thermal atomic layer deposition of W on W(110) from WF6 and (CH3)2NNH2, with WF6 dosed first, doses: 10 Pa for 2 s then 100 Pa for 10 s, with 5 s purges | a mean-field microkinetic model on r2SCAN+rVV10//rev-vdW-DF2 (worse than guessing on published processes) (remark: this model missed its lab check; saturation is unsure, as dense layers rebuild the surface; no growth of W, with solid C favoured; that may be false, as this functional puts deposition too far uphill) | net W GPC at 100 °C: 0.00 atoms/nm² | net W GPC at 200 °C: 0.00 atoms/nm² | net W GPC at 300 °C: 0.00 atoms/nm² | net W GPC at 400 °C: 0.00 atoms/nm²